Within PBE, Al4PAs2Sb (space group Cm) is found to have a min. optical phonon freq. at Γ (imag. as negative) of 63.62 cm^-1.
Within PBEsol, alpha-Zr (space group P6_3/mmc) (sheared by +3.38% between the [0001] and [1-100] axes) is found to have a min. optical phonon freq. at Γ (imag. as negative) of 64.34 cm^-1.
hexagonal Cr2CN (space group P-6m2) (uniaxially strained by -3% along [0001]) was studied in PBE, where its average transverse strain equals 0.809 %.
Within LAK, YInGaAs3 (space group C2/m) (remark: doubtful: it includes the strain energy of another functional's geometry) is found to have an enthalpy of formation of -0.4 eV atom⁻¹.
Cu2MnSnSe4 (space group Fmm2) was studied in HSE06, where its net magnetic moment μ equals 0.6 μ_B/atom.
hexagonal Li6CS (space group P-6m2) was studied in r2SCAN, where its DOS within ~0.2 eV of EF equals 0.095 states/eV per atom.
trigonal MoReS3Se (space group P3m1) was studied in revPBE, where its net magnetic moment μ equals 0.0 μ_B/atom.
Within WC, Zn2InAlO5 (space group P63/mmc) (+1% biaxial strain in the (0001) plane) is found to have a cell volume per atom of 12 Å³/atom.
Within r2SCAN+D3(BJ), cubic ordered Ga0.75Al0.25N (space group P-43m) (-1% equibiaxial strain in (001)) is found to have a calculated electronic band gap of 2.9 eV. In the lab, Ga0.75Al0.25N (alloy) shows an optical gap of 4.2 eV (film, nanostructure, 10 K, approximate absorption edge, waveguide layer in GaN quantum dot heterostructure, photoluminescence excitation).
tetragonal TeBr2 (space group P4_2/mnm) was studied in r2SCAN+D3(BJ), where its cell volume per atom equals 42 Å³/atom.
orthorhombic FeS2 (+1.5% equibiaxial strain in (001)) was studied in PET-OMat-S (machine-learned potential), where its strain energy equals 5.925 meV/atom and its average in-plane stress (tensile positive) equals 4.467 GPa.
triclinic CuMnO2 (space group P-1) (external pressure of 10 GPa) was studied in LAK, where its CBM effective mass equals 0.98 m_0.